crystal, symmetry, theory, volume [Å³ per atom]
tetragonal Mg2ScAl, "P4/mmm, No. 123", PBEsol, 20
BeCdZn2Se4, Cm, PET-MAD-S 1.6 (machine-learned potential), 23